CuIrS4 (space group #14), NM calculation | r2SCAN | density 6.75 g/cm³ | cohesive energy 4.14 eV/atom | states at Fermi level 0.199 per eV per atom
Cr2TiSe4 (space group #12) | r2SCAN | density 5.46 g/cm³ | energy above competing phases -3 meV/atom | cohesive energy 4.12 eV/atom | states at Fermi level 0.11 per eV per atom
AgVP2Se6 (space group C2) | r2SCAN+rVV10 | density 4.90 g/cm³ | energy above competing phases -19 meV/atom | cohesive energy 3.52 eV/atom
Li(NH3)Br (space group #31) | r2SCAN+rVV10 | density 2.07 g/cm³ | energy above competing phases 8 meV/atom | cohesive energy 3.34 eV/atom
caesium hexachlorogermanate (space group #225) | r2SCAN+rVV10 | density 3.50 g/cm³ | energy above competing phases -62 meV/atom | cohesive energy 3.24 eV/atom [observed: density = 3.45 g/cm³ ((NH4)2PtCl6 type, single crystal)]
cerous phosphate (space group #63) | r2SCAN+U | density 4.75 g/cm³ | energy above competing phases 21 meV/atom [observed: CePO4 (P21/c): density = 5.22 g/cm³ (298 K)]
strontium iron arsenide (space group #139) | PBE | density 6.12 g/cm³ | energy above competing phases -38 meV/atom | cohesive energy 4.03 eV/atom | states at Fermi level 0.18 per eV per atom [observed: density = 6.098 g/cm³ (ThCr2Si2 type, single crystal, 250 K, single-crystal x-ray diffraction)]
P2O2F4 (space group Cm) | PBE+D3 | density 2.12 g/cm³